Compound  System  Theory  Remark  Result
As on Si's site near the interface of Si4O5N2 on Si(001)  1.6 Å into the amorphous Si4O5N2 from interface 2, at a site bonded to 1 N + 3 O  HISS  one site in one model; one charge is only metastable; includes a wider rearrangement of the stack; the same calculation in HSE06 missed its lab check  E(0/-1) − EV, with EV of Si 1.47 eV
SiO2/Si(001) interface with a nearby oxygen vacancy  z = 1.1 Å into amorphous SiO2, with z = 0 at interface 1  DFT (r2SCAN)  one site in one model; a metastable level in HSE06; the same calculation in HSE06 missed its lab check  E(+2/+1) − EV, with EV of Si 0.27 eV